{"formula": "tavorite LiFeSO4F", "xc": "DFT-HSE06", "remark": "doubtful", "calculated largest gap near E_F [eV]": 4.145}
{"formula": "tetragonal Mg3Sc2Ru", "sg": "No. 123", "case": "cadmium on the magnesium site (next to 12 Mg), site fraction 1/27", "xc": "DFT-PBEsol", "DOS near E_F (about ±0.4 eV) [states/eV per atom]": 0.462}
{"formula": "trigonal Rh7Ni2", "sg": "No. 162", "case": "platinum on the nickel site, site fraction 1/6", "xc": "DFT-PBEsol", "DOS near E_F (about ±0.4 eV) [states/eV per atom]": 1.562, "degree of spin polarisation around E_F [%]": -0.89, "maximum site-projected spin moment [μ_B]": 0.386}
{"formula": "thortveitite-type scandium pyrogermanate", "case": "tungsten on the germanium site, site fraction 1/6", "xc": "DFT-HSE06", "remark": "doubtful: two programs disagree under PBEsol", "maximum site-projected spin moment [μ_B]": 0.933}
{"formula": "monoclinic As2Se3 (arsenic triselenide)", "sg": "No. 12", "case": "2D sheet, 2-layer slab", "xc": "PET-OMat-S+D3(BJ) (machine-learned potential)", "cleavage energy [J m-2]": 0.50}
{"formula": "Sc5SnTe5", "sg": "C2/m", "case": "(010) surface, 8.7 Å film", "xc": "BEEF-vdW", "calculated bandgap [eV]": 0.00}
{"formula": "monoclinic Au6Ag2In", "sg": "No. 12", "case": "(010) facet, slab thickness = 8.3 Å", "xc": "HSE12s", "remark": "doubtful: it includes the strain energy of another functional's geometry", "surface energy σ [J m-2]": 0.89}
{"formula": "Ag3Cu4", "sg": "R-3m", "case": "(11-20) surface, 4.1 Å film", "xc": "DFT-PBEsol", "remark": "doubtful: the k-mesh, or the interpolation on it, may be too coarse", "vacuum work function [eV]": 4.42}
{"formula": "rhombohedral PdZnF6", "sg": "No. 148", "case": "(11-20) facet, slab thickness = 10.0 Å", "xc": "DFT-PBEsol", "valence band maximum below the vacuum level [eV]": 8.53}
{"formula": "cubic ScVFe4", "sg": "No. 216", "case": "tungsten on the scandium site, site fraction 1/4", "xc": "MACE-MPA-0 (machine-learned potential)", "ΔE_sub [eV]": 1.34}
{"formula": "orthorhombic Cu5P2", "sg": "No. 72", "case": "(110) facet, slab thickness = 10.2 Å", "xc": "DFT-PBEsol", "surface energy σ [J m-2]": 1.06}
{"formula": "rhombohedral Ca2Rh3Al", "sg": "No. 166", "case": "indium on the aluminum site, site fraction 1/4", "xc": "DFT-r2SCAN", "DOS near E_F (about ±0.4 eV) [states/eV per atom]": 0.607}